We ran r²SCAN+rVV10 on Y/V co-substituted anatase TiO<sub>2</sub> with 1 Y and 1 V on the Ti sublattice per 16 f.u. (lowest-energy configuration found, zero stress, space group P1) (remark: not checked against measurements) and found that its effective number of neighbours coordinating vanadium is 4.5, its Δr<sub>max</sub>(V) from the ideal site is 0.34 Å, its avg. bond distance for Y is 2.189 Å, its minimum first-shell bond length R<sub>min</sub> of Y is 2.118 Å, its effective number of neighbours coordinating yttrium is 5.8 and its Δr<sub>max</sub>(Y) from the ideal site is 0.08 Å.